When Ti<sub>4</sub>AlC<sub>3</sub> (space group P6<sub>3</sub>/mmc, #194) is calculated with r²SCAN, the surface energy of the lowest termination of the easiest face at the C-rich limit is 1.50 J/m² and the work function of the lowest termination of the easiest face at the C-rich limit is 4.30 eV.